vdW-DF2 predicts that a Zn_Cu center in Au₅CuBi [P4/mmm] (sublattice concentration 1/4) has a DOS within ~0.4 eV of EF of 0.353 states/eV per atom.